Simulation summary

According to an independent-particle absorption spectrum (r2SCAN, shifted to HSE06's gap), trigonal Hg6TaTe4F9 (#156) has a Δn(589 nm) of 0.048, a refractive index at 589 nm of 2.48 and a computed absorption onset offset E_onset − Eg of 0.11 eV.

At the DFT-r2SCAN level, orthorhombic TeO2 (tellurium(IV) oxide) (#62) shows a crystallographic density Dx of 5.92 g cm⁻³, an energy above the lowest-energy combination of other phases of 74 meV/atom and an E_coh of 3.63 eV per atom. As measured, TeO2 (P41212) has a cohesive energy of 3.57 eV per atom (heats of formation). As measured, TeO2 (paratellurite, P41212) has a density of 5.9 g/cm³ (single crystal, 293 K).

At the DFT-r2SCAN level, tetragonal Li2PdAg2 (#139) shows a ħω_p (r²SCAN) of 7.37 eV, a r2SCAN resistivity of a square wire of width 8 nm at 300 K of 13.5 μΩ·cm, a phonon contribution to the resistivity at 77 K (Ziman formula, r2SCAN meta-GGA) of 0.92 μΩ·cm, a temperature coefficient of the phonon-limited resistivity at 300 K in r2SCAN of 0.366 % per K, a τ_Drude (300 K, r2SCAN) of 18.4 fs and a resistivity ratio of the least conductive to the most conductive direction at the r2SCAN level of 1.11.

According to r2SCAN+rVV10, orthorhombic Na2PdS2 (#71) has a total magnetic moment per atom of 0.0 μB per atom.